1. MgPa2O6 [Pnnm, #58]: r²SCAN energy above hull 78 meV/atom, cohesive energy 7.09 eV/atom, density 7.17 g/cm³, formation energy with spin-orbit coupling -3.614 eV/atom